GaIrFe (space group P-62m); r2SCAN meta-GGA; E_f: -0.3 eV atom⁻¹